According to r2SCAN, AuAl3 (space group Fm-3m) (on the lattice of AuGa3) has a mean Fermi speed of 10.65 10⁵ m/s.